| crystal | symmetry | theory | heat of formation [eV/atom] |
|---|---|---|---|
| VTmO4 | I4_1/amd | DFT-r2SCAN | -3.3 |